crystal	space group	theory	formation energy per atom [eV atom⁻¹]	experimental value
FeTi<sub>2</sub>Si<sub>2</sub>	C2/m	optB88-vdW	-0.7	-
HgCd4Te5	R3m	r2SCAN	-0.5	-
RhAsS	P2<sub>1</sub>3	r2SCAN	-0.7	-
InNd4Te3	I4/mmm, No. 139	r2SCAN	-1.5	-
InFe<sub>3</sub>Si<sub>2</sub>	P6/mmm	r2SCAN	-0.1	-
Th3SiBi2	Fddd	r²SCAN+rVV10	-0.8	-
orthorhombic S	-	HSE06+D3	0.0	S (monoclinic, P21/c): formation enthalpy = 0.297 kJ/mol (298 K, relative to orthorhombic sulfur)
MoSeS	P-3m1	r²SCAN+D4	-0.9	-